Calculated properties

r2SCAN predicts that Pd8Sn2S (Immm) has a volume of 16.1 Å³ per atom.
r2SCAN + spin-orbit coupling predicts that Cd(SH)I (Pmn21) has a valence spin splitting of 56 meV, a valence spin splitting coefficient α of 0.66 eV Å, a conduction spin splitting of 23 meV and a conduction spin splitting coefficient α of 0.56 eV Å.
r2SCAN gives Zr2TiNiPd3As4 (Pm) a states at the Fermi level of 0.11 per eV per atom.
r2SCAN gives YZn5 (P6/mmm) a states at the Fermi level of 0.30 per eV per atom.
r2SCAN predicts that Ga8SbAs7 (F-43m) has a gap slope with pressure of 91.2 meV/GPa, a theoretical gap slope with log volume of -6.31 eV and a hydrostatic bulk modulus of 69.2 GPa.
r2SCAN predicts that NbV6Mo2 (C2/m) has a net magnetic moment of 0.16 μB per atom.
r2SCAN+U gives Rb2AcPuO6 (Fm-3m) a net magnetic moment of 0.00 μB per atom.
r2SCAN+rVV10 gives Sr3Y3ScTe8 (R-3m) a bulk modulus of 44 GPa.
r2SCAN gives Ag2OF2 (C2/m) a nearest neighbours (O–O) of 1.25 Å, a nearest neighbours (Ag–O) of 2.31 Å and a nearest neighbours (Ag–F) of 2.38 Å.
r2SCAN predicts that Lu5GaS9 (P-1) has a gap slope with pressure of -77.3 meV/GPa, a theoretical gap slope with log volume of 4.19 eV, a theoretical least direct gap slope with log volume of 4.17 eV and a hydrostatic bulk modulus of 54.2 GPa.
r2SCAN gives BaSc2As2O (P4/mmm) a field gradient Vzz (O) of -0.66 ×10²¹ V/m², a field gradient's asymmetry (O) of 0.00, a quadrupole coupling size (O) of 0.406 MHz and a highest NQR line (O) of 0.122 MHz.
r2SCAN+rVV10 gives K4U3S10 (I4mm) a mean Bader basin volume (K) of 22.8 Å³, a mean Bader basin volume (U) of 17.8 Å³ and a mean Bader basin volume (S) of 33.4 Å³.
r2SCAN gives Pd7InSb2P2 (I4/mmm) a states at the Fermi level of 0.31 per eV per atom.
r2SCAN predicts that Cr2MnGeN (Pmm2) has a plasma frequency of 2.26 eV, a rms Fermi velocity of 2.42 ×10⁵ m/s, a resistivity times mean free path of 26.5 ×10⁻¹⁶ Ω m², a lowest plasma frequency of 1.95 eV, a highest plasma frequency of 2.42 eV and a resistivity times mean free path along best axis of 24.8 ×10⁻¹⁶ Ω m².
r2SCAN gives TiV5Mo4 (P4/mmm) a states at the Fermi level of 0.89 per eV per atom.
r2SCAN+rVV10 shifted to the HSE06 gap gives CaThCl6 (R-3) an onset of direct absorption at 1 per μm of 6.53 eV, a theoretical onset above band gap of 0.14 eV, an onset of direct absorption at 10 per μm of 6.67 eV, a direct absorption at 589 nm of 0.00 per μm and an efficiency of an ideal solar cell 0.5 μm thick by direct absorption of 0.0 %.
r2SCAN+rVV10 gives anti-Th3P4-type Pr4Bi3 a net moment without 4f moments of 2.37 μB per formula unit, a magnetisation without 4f moments of 0.12 T and a spin polarisation at Fermi level percent without 4f moments of -17.
r2SCAN gives Ba5In2Sb (I4/mcm) a plasma frequency of 1.74 eV, a rms Fermi velocity of 3.13 ×10⁵ m/s, a resistivity times mean free path of 54.2 ×10⁻¹⁶ Ω m², a lowest plasma frequency of 1.11 eV, a highest plasma frequency of 1.98 eV and a resistivity times mean free path along best axis of 42.3 ×10⁻¹⁶ Ω m².
r2SCAN predicts that Pd2AuIn (Pmma) has a permittivity at 633 nm (ε1) of -4.5 and a permittivity at 633 nm (ε2) of 16.
r2SCAN predicts that La5O4(SeO3)2Br3 (C2/m) has a mean Bader basin volume (La) of 19.1 Å³, a mean Bader basin volume (Se) of 15.7 Å³, a mean Bader basin volume (Br) of 37.6 Å³ and a mean Bader basin volume (O) of 14.3 Å³.
r2SCAN predicts that Hf5CuSb3 (P63/mcm) has an interband ε2 (3 eV) of 13 and an interband ε2 (5 eV) of 12.
r2SCAN gives SrMg6Ga4 (P-6m2) (remark: metallic, and in good metals electrons carry most of the heat) a bulk over shear modulus of 1.62, a longitudinal sound speed of 4.90 km/s, a transverse sound speed of 2.86 km/s, a mean sound speed of 3.17 km/s, a Debye temperature of 338 K and a minimum lattice thermal conductivity of 0.76 W/(m K).
HSE06 gives SrCdMnF6 (P42nm) a sizes of the largest moments within atomic spheres (Mn) of 4.29 μB.
r2SCAN+rVV10 gives Ag2SiSe3 (Cmc21) an elastic constant (C44) of 10.1 GPa, an elastic constant (C55) of 13.8 GPa and an elastic constant (C66) of 12.6 GPa.